crystal & space group & case & theory & remark & result \\
\hline
silicon carbide & F-43m, #216 & O on Si's site at the extrinsic stacking fault on (111), charge 0 & PBEsol on r²SCAN geometries & not checked against measurements & segregation energy at the site closest to the fault plane (negative = bound) 0.027 eV; E$_{seg}$ at the most stable site near the fault, negative for binding 0.009 eV \\
ruthenium metal & P6$_3$/mmc, #194 & Zr on Ru's site at the coherent twin boundary on (10-11) & RPBE on r²SCAN geometries & not checked against measurements; the reference site may not be converged & ΔE$_{seg}$ (smaller-volume site in the fault plane, negative = segregation favored) 0.287 eV; E$_{seg}$ at the most stable site near the fault, negative for binding -0.554 eV \\
silicon & P6$_3$/mmc, #194 & As on Si's site at the I3 (T2) stacking fault on (0001), charge +1 & PBEsol on rescaled r²SCAN geometries (VASP) & not checked against measurements & segregation energy at the site closest to the fault plane (negative = bound) -0.023 eV \\
tantalum metal & Im-3m, #229 & interstitial B at the coherent twin boundary on (112), after sliding sideways from the ideal structure & PBEsol on r²SCAN geometries & not checked against measurements; may be too low, as whole planes slid; may not be converged with the cell's size & E$_{seg}$ at the most favorable fault site, negative for attraction to the fault -0.566 eV \\
Ir & Fm-3m & In on Ir's site at the intrinsic stacking fault on (111) & RPBE on r²SCAN geometries & not checked against measurements & segregation energy at the site closest to the fault plane (negative = bound) -0.278 eV \\
gallium(III) arsenide & F-43m, #216 & Cd on Ga's site at the coherent twin boundary on (111), a rotation twin, charge -1 & PBEsol on rescaled r²SCAN geometries (VASP) & not checked against measurements; uncertain by about 0.005 eV from the potential step across the fault & dopant segregation energy at the site closest to the fault plane, taken from the side of the polar fault with the lower dopant energy, negative values meaning segregation is favored -0.018 eV \\
gallium(III) nitride & P6$_3$mc, #186 & Ca on Ga's site at the I2 stacking fault on (0001), charge -1 & r2SCAN & not checked against measurements & dopant segregation energy at the site closest to the fault plane, taken from the side of the polar fault with the lower dopant energy, negative values meaning segregation is favored 0.246 eV; dopant segregation energy at the most favorable site near the fault, taken from the side of the polar fault with the lower dopant energy, negative values meaning segregation is favored 0.171 eV \\
ZnO & P63mc & Se on O's site at the I2 stacking fault on (0001), charge 0 & r2SCAN & not checked against measurements & segregation energy at the site closest to the fault plane (negative = bound) -0.120 eV; change in fault energy per 1% of sites, estimated for a dilute random solid solution -1.3 mJ/m² \\
germanium & Fd-3m, #227 & interstitial K at the intrinsic stacking fault on (111), charge +1 & PBEsol on rescaled r²SCAN geometries (VASP) & not checked against measurements & E$_{seg}$ at the most favorable fault site, negative for attraction to the fault -1.152 eV \\
ruthenium aluminide & Pm-3m, #221 & Pt on Ru's site at the top of the slip by [001] on (110) & PBEsol on r²SCAN geometries & not checked against measurements; the reference site may not be converged; the straight path's top, though a path that relaxes sideways is lower & segregation energy at the site closest to the fault plane (negative = bound) 0.226 eV; E$_{seg}$ at the most stable site near the fault, negative for binding -0.017 eV \\
copper & Fm-3m, #225 & V on Cu's site at the extrinsic stacking fault on (111) & r2SCAN & not checked against measurements & segregation energy at the site closest to the fault plane (negative = bound) -0.002 eV; E$_{seg}$ at the most stable site near the fault, negative for binding -0.006 eV \\
aluminum & Fm-3m, #225 & Ir on Al's site at the top of the slip by 1/6[11-2] on (111) & PBEsol on r²SCAN geometries & not checked against measurements & segregation energy at the site closest to the fault plane (negative = bound) 0.051 eV; E$_{seg}$ at the most stable site near the fault, negative for binding -0.056 eV \\
elemental silver & Fm-3m, #225 & Ir on Ag's site at the top of the slip by 1/6[11-2] on (111) & r2SCAN & not checked against measurements & segregation energy at the site closest to the fault plane (negative = bound) 0.077 eV; E$_{seg}$ at the most stable site near the fault, negative for binding 0.000 eV; change in fault energy per 1% of sites, estimated for a dilute random solid solution 3.3 mJ/m² \\
As in place of one Si atom 0.6 Å below the Co/Si-terminated CoSi(100) surface & - & - & BEEF-vdW on rescaled rev-vdW-DF2 geometries & the same calculation in rev-vdW-DF2 missed its lab check on pure metals & ΔE$_{seg}$ (this site minus the equivalent site at 4.4 Å depth) -0.86 eV \\